Calculated properties

Calculations on a (101) surface slab of Cu5 Ta1 (~10 Å slab cut parallel to {301} of the tetragonal parent structure, with Rh occupying the outermost Cu sites) with r2SCAN yield a calculated band gap Eg of 0.00 eV. Calculations on Sn2As2STe4 (C2/m) with HSE06 yield a calculated band gap Eg of 0.40 eV. Calculations on the (010) surface of SrPd2Al (Pmmn) (10.3 Å film) with LDA yield a calculated band gap Eg of 0.00 eV. Calculations on Mo4 Nb1 (Fmmm) with HSE06 yield a calculated band gap Eg of 0.00 eV. With HSE06, we obtain for Au2 O1 Rb4(010) surface (C2/m) (6.5 Å thick layer) a calculated band gap Eg of 1.97 eV. With PBEsol, we obtain for the (010) surface of MnCu2Zn6 (C2/m) (5.7 Å film) (remark: not the ground state) a calculated band gap Eg of 0.00 eV. Calculations on the (100) surface of BaAg2Sn2 (I4/mmm) (9.6 Å film) with HSE06 yield a calculated band gap Eg of 0.00 eV. With HSE12s, we obtain for C1 Pd2 V2(10-11) surface (R-3m) (7.3 Å thick layer) a calculated band gap Eg of 0.00 eV. Calculations on Ge2 Nb2 Ta1(101) surface (P4/mbm) (9.4 Å thick layer) with r2SCAN yield a calculated band gap Eg of 0.00 eV. With HSE06, we obtain for Al2 As1 B1 P2(100) surface (I-4m2) (7.3 Å thick layer) a calculated band gap Eg of 0.83 eV. With AM05, we obtain for a (100) surface slab of B1 C1 Pd1 Y1 (about 9 Å thick, orientation given in the ordered crystal's axes, with copper in place of the outermost palladium) a calculated band gap Eg of 0.00 eV. With HSE06, we obtain for C4 Ta2 W1 Zr1 (I-4m2) a calculated band gap Eg of 0.00 eV. With HSE06, we obtain for ordered Hf0.5Ti0.5S2(001) surface (P21) (12.2 Å thick layer) a calculated band gap Eg of 1.49 eV. With r²SCAN+D3(BJ)-ATM, we obtain for Bi1 Cu1 Sr1 (Cmcm) a calculated band gap Eg of 0.00 eV. With HSE06, we obtain for Cu1 Ga3 In1(010) surface (P21/m) (3.9 Å thick layer) a calculated band gap Eg of 0.00 eV. Calculations on the (100) surface of SrCa2Cu9 (C2/m) (4.2 Å film) with r²SCAN+D3(BJ) yield a calculated band gap Eg of 0.00 eV. With HSE06, we obtain for MgAuAg3 (Cmcm) a calculated band gap Eg of 0.00 eV. Calculations on Au4 Ni1 Zn3(110) surface (P4/mmm) (8.8 Å thick layer) with HSE06 yield a calculated band gap Eg of 0.00 eV. Calculations on Co1 Si1 Zr1(010) surface (Pnma) (5.7 Å thick layer) with PBEsol yield a calculated band gap Eg of 0.00 eV. Calculations on ordered Nb3Se0.5S0.5 (Pm-3) with MS-PBEl yield a calculated band gap Eg of 0.00 eV. Calculations on Pd5 Sc4 Y1(110) surface (P4/mmm) (7.0 Å thick layer) with HISS yield a calculated band gap Eg of 0.00 eV. Calculations on Ni5 O8(100) surface (C2/m) (13.5 Å thick layer) with PBEsol+DMFT (remark: not the ground state) yield a calculated band gap Eg of 1.13 eV. With HSE06, we obtain for Al1 Ca2 Ga1 O5 (P1) a calculated band gap Eg of 4.71 eV. Calculations on Mn1 Ni5(010) surface (Cmmm) (5.2 Å thick layer) with PBEsol+SOC yield a calculated band gap Eg of 0.00 eV.